First-principles data

BaNaSb (space group No. 189) by r²SCAN+rVV10 => hole effective mass in the heaviest direction 0.89 m_e, vertical energy spacing from the valence band edge to the next band below 0.26 eV, minimum CB to CB+1 separation ΔE_min around the CBM 0.47 eV, minimum splitting between the top two valence bands near the VBM 0.18 eV, energy separation between the CBM and the opposite-spin conduction band edge 0.00 eV, splitting between the spin-up and spin-down valence band maxima 0.00 eV
Ca2GaO6Sb (space group No. 14) by r²SCAN => hole effective mass in the heaviest direction 3.24 m_e, vertical energy spacing from the valence band edge to the next band below 0.00 eV, minimum CB to CB+1 separation ΔE_min around the CBM 2.30 eV, minimum splitting between the top two valence bands near the VBM 0.00 eV, energy separation between the CBM and the opposite-spin conduction band edge 0.00 eV, splitting between the spin-up and spin-down valence band maxima 0.00 eV
As2Cl3PSi3 (space group No. 157) by r²SCAN+rVV10 => hole effective mass in the heaviest direction 5.64 m_e, vertical energy spacing from the valence band edge to the next band below 0.00 eV, minimum CB to CB+1 separation ΔE_min around the CBM 0.33 eV, minimum splitting between the top two valence bands near the VBM 0.00 eV, limited conduction-band density-of-states mass 1.79 m_e
Pb2IBr2Cl (space group Pmc21) by r²SCAN+rVV10 => hole effective mass in the heaviest direction 10.3 m_e, vertical energy spacing from the valence band edge to the next band below 0.03 eV, minimum CB to CB+1 separation ΔE_min around the CBM 0.04 eV, minimum splitting between the top two valence bands near the VBM 0.00 eV, larger of the average electron and hole effective masses 1.38 m_e, average effective mass m* of the heavier charge carrier relative to that of the lighter one 2.27
Na2O3Te (space group No. 14) by r²SCAN+rVV10 => hole effective mass in the heaviest direction 7.00 m_e, vertical energy spacing from the valence band edge to the next band below 0.20 eV, minimum CB to CB+1 separation ΔE_min around the CBM 0.14 eV, minimum splitting between the top two valence bands near the VBM 0.00 eV, energy separation between the CBM and the opposite-spin conduction band edge 0.00 eV, splitting between the spin-up and spin-down valence band maxima 0.00 eV
Ca2FeN2 (space group C2/m) by r²SCAN => hole effective mass in the heaviest direction 47.6 m_e, vertical energy spacing from the valence band edge to the next band below 0.45 eV, minimum CB to CB+1 separation ΔE_min around the CBM 0.00 eV, minimum splitting between the top two valence bands near the VBM 0.29 eV
rhombohedral LaGaO3 (space group R-3c) by r²SCAN => hole effective mass in the heaviest direction 2.20 m_e, vertical energy spacing from the valence band edge to the next band below 0.72 eV, minimum CB to CB+1 separation ΔE_min around the CBM 0.40 eV, minimum splitting between the top two valence bands near the VBM 0.16 eV
AuO2Sc (space group No. 166) by r²SCAN => hole effective mass in the heaviest direction 1.70 m_e, vertical energy spacing from the valence band edge to the next band below 1.47 eV, minimum CB to CB+1 separation ΔE_min around the CBM 1.18 eV, minimum splitting between the top two valence bands near the VBM 1.37 eV, larger of the average electron and hole effective masses 0.64 m_e, average effective mass m* of the heavier charge carrier relative to that of the lighter one 1.30